First-principles data

Crystal; Space group; Case; Theory; Result
monoclinic K2SrSn4; C2/c; -; r²SCAN; "nearest-neighbour spacing d(Sn–Sn) 2.91 angstrom; K–Sn nearest-neighbor distance 3.45 angstrom; Sr–Sn nearest-neighbor distance 3.62 angstrom"
monoclinic C4H7N3O5S; Cc; -; r2SCAN+rVV10; "EFG Vzz (S) 4.70 ×10²¹ V/m²; asymmetry parameter η of the S EFG tensor 0.13; absolute value of eQV_zz/h at the sulfur nucleus 7.88 MHz; highest-frequency S NQR line 3.95 MHz"
TiPd5Al4; P4/mmm; -; r²SCAN; "ħω_p 5.76 eV; root mean square (RMS) electron velocity on the Fermi surface 6.48 ×10⁵ m/s; interconnect figure of merit ρλ 10.3 ×10⁻¹⁶ Ω m²; minimum plasma frequency 4.41 eV; maximum plasma frequency 6.32 eV; product of resistivity and electron mean free path along the most favourable axis 8.46 ×10⁻¹⁶ Ω m²"
orthorhombic Ba4AlNbO8; Cmmm; -; r2SCAN with spin–orbit coupling; r2SCAN+SOC band gap 3.12 eV
monoclinic TiTeSe4; C2/m; -; r2SCAN+rVV10; "Ti–Se nearest-neighbor distance 2.58 angstrom; Te–Se nearest-neighbor distance 2.75 angstrom"
monoclinic Ba4CaCu2Cr4F28; C2; -; r2SCAN+U shifted to the HSE06 gap; "calculated offset of the absorption onset above the band gap 0.01 eV; photon energy hν at the 10 per micron onset of direct absorption 1.38 eV; α at 589 nm (direct transitions only) 0.25 per μm; maximum theoretical PV efficiency for a 0.5-micrometer-thick absorber (direct absorption only) 24.6 %"
orthorhombic Ce3Au6Sn5; Pmmn; 119Sn Mössbauer parameters; r²SCAN; site-averaged isomer shift δIS (CaSnO3 or SnO2 reference) 1.90 mm/s
U2Mn12P7; P-6; -; r²SCAN; "electron occupation of the 6d subshell per uranium atom 3.1; electron occupation of the 5f subshell per uranium atom 3.0; barycentre of the filled part of the U 5f band referenced to the Fermi energy -0.72 eV; electron occupation of the 3d subshell per manganese atom 5.8; barycentre of the filled part of the Mn 3d band referenced to the Fermi energy -2.79 eV; electron occupation of the 3p subshell per phosphorus atom 3.9"
Co3RhPt4; Pmma; -; r²SCAN; Fermi-level density of states 0.80 per eV per atom
monoclinic Li3(NH)(NH2); Pm; -; r²SCAN; "average Li Bader charge 0.88 e; average N Bader charge -1.69 e; average H Bader charge 0.25 e"
monoclinic CsBaFe2Cl8; C2/m; -; r2SCAN+U+rVV10; "Fe–Cl nearest-neighbor distance 2.22 angstrom; Ba–Cl nearest-neighbor distance 3.10 angstrom; Cs–Cl nearest-neighbor distance 3.49 angstrom"
triclinic RbPbTiCl6; P1; -; r2SCAN+U+rVV10; Curie-Weiss temperature θCW -0.26 K